First-principles data

MoRu6Co3 (P3m1); GGA-PBEsol; a-axis lattice constant 2.666 Å; unit-cell parameter c 20.70 Å
B2 CoGa (Pm3̄m, No. 221), Ag substituting for Ga (AgGa), 1 of 16 replaced; GGA-PBEsol; a-axis lattice constant 2.864 Å; average distance from the dopant site to its 8 nearest neighbors 2.559 Å; volumetric strain based on volume per atom 0.999 %
Au7Al3 (P63mc), Hg substituting for Al, 1 in 12; r²SCAN; a-axis lattice constant 8.290 Å; unit-cell parameter c 5.911 Å; average distance from the dopant site to its 8 nearest neighbors 2.864 Å; volumetric strain based on volume per atom 0.786 %
Pt₃S₂Se₄, Te substituting for Se (TeSe) (site 1 of 2) in a sheet, 1 of 12 replaced; r²SCAN; a-axis lattice constant 3.656 Å; unit cell dimension b 19.00 Å; thickness d from the bottommost to the topmost atom 3.092 Å; average distance from the dopant site to its 3 nearest neighbors 2.646 Å; relative variation of the area per atom 0.700 %
MnNi2Al4 (R-3m); GGA-PBEsol; a-axis lattice constant 4.040 Å; unit-cell parameter c 19.51 Å
ordered HfS₀.₈Se₁.₂ (P1̄, No. 2); r²SCAN+D3(BJ); a-axis lattice constant 3.698 Å; unit cell dimension b 7.143 Å; unit-cell parameter c 14.12 Å
CoP₂O₇ (C2, No. 5), N substituting for O (NO) (site 1 of 4), 1 of 21 replaced; r²SCAN; a-axis lattice constant 6.381 Å; unit cell dimension b 7.614 Å; unit-cell parameter c 4.372 Å; average distance from the dopant site to its 2 nearest neighbors 1.640 Å; volumetric strain based on volume per atom -7.948 %
Mg₂WPd₉ (P4/mmm, No. 123), Al substituting for Mg (AlMg), 1 of 8 replaced; r²SCAN; a-axis lattice constant 3.898 Å; unit-cell parameter c 11.88 Å; average distance from the dopant site to its 12 nearest neighbors 2.768 Å; volumetric strain based on volume per atom -0.341 %
PtAg₃ (P6̄m2, No. 187); r²SCAN; a-axis lattice constant 2.827 Å; unit-cell parameter c 9.581 Å
SrPtH₄ (Immm, No. 71); HSE; a-axis lattice constant 4.239 Å; unit cell dimension b 4.962 Å; unit-cell parameter c 7.086 Å; ρ 6.390 g/cm³; avg. NN distance rNN 1.812 Å; shortest interatomic contact 1.638 Å
triclinic bismuth orthotantalate, Co substituting for Ta (CoTa) (site 1 of 2), 1 of 4 replaced; HSE; a-axis lattice constant 5.497 Å; unit cell dimension b 7.615 Å; unit-cell parameter c 7.691 Å; average distance from the dopant site to its 6 nearest neighbors 1.867 Å; volumetric strain based on volume per atom -4.480 %
δ-gallium monoselenide; r²SCAN+D3(BJ); a-axis lattice constant 3.754 Å; unit-cell parameter c 32.19 Å [measured: a = 3.755, c = 31.99 Å (δ, single crystal, X-ray diffraction)]
V6AuSi (Pm-3); r²SCAN; a-axis lattice constant 4.768 Å
In₂Al (C2/c, No. 15), Ga substituting for Al (GaAl), 1 of 8 replaced; r²SCAN; a-axis lattice constant 9.038 Å; unit cell dimension b 7.045 Å; unit-cell parameter c 5.653 Å; average distance from the dopant site to its 10 nearest neighbors 2.985 Å; volumetric strain based on volume per atom 0.206 %
La3Sc2Ge3 (P63/mcm); r²SCAN; a-axis lattice constant 8.725 Å; unit-cell parameter c 6.348 Å
Ti₃IrCo₂ (P4/mmm, No. 123), Mn substituting for Co (MnCo), 1 of 8 replaced; GGA-PBEsol; a-axis lattice constant 2.958 Å; unit-cell parameter c 9.152 Å; average distance from the dopant site to its 8 nearest neighbors 2.542 Å; volumetric strain based on volume per atom -0.063 %